DFT results

Within r²SCAN, Ni on the C site in vanadium aluminum carbide (V₂AlC) in P6₃/mmc, no. 194 (remark: not checked against measurements) is found to have a solution energy of Ni relative to bulk Ni and diamond of 4.86 eV.
a single Co adatom on Au(111) under 3% of biaxial compression was studied in transition-state theory on PBEsol with r²SCAN+rVV10's prefactor (remark: not checked against measurements), where its rate constant k_hop(25 °C) per path, easiest direction equals 1.2e+11 s⁻¹.
a zero-bias MIM junction of FE HfO₂(001) (Pca2_1) with W(110) on both sides (8 cation planes thick, bcc W strained to fit the film, abrupt single-domain model, polarization counted from cubic fluorite, with 1/2 H added for each outermost cation at its top interface, polarized away from the top interface) was studied in HSE06 band edges on the r²SCAN+rVV10 line-up (remark: this method missed its lab check), where its Φ_n (P pointing away from the interface) equals 2.46 eV, its Φ_n (P pointing toward the interface) equals 2.77 eV, its Φ_p (P pointing away from the interface) equals 3.69 eV and its hole injection barrier at the electrode to which the polarization points equals 3.38 eV.
Within GGA-PBEsol, a single Ru adatom on the Ru/Cu(111) surface alloy with 25% Ru in the top layer (remark: not checked against measurements; the adatom is metastable, as it's lower once it enters or rearranges the surface; it may sink or react before it hops; functionals disagree on its spin; the added element's arrangement is assumed) is found to have a lowest-barrier direction's hop activation energy of 0.475 eV and an activation barrier for atomic exchange between the adatom and the surface layer of 1.059 eV.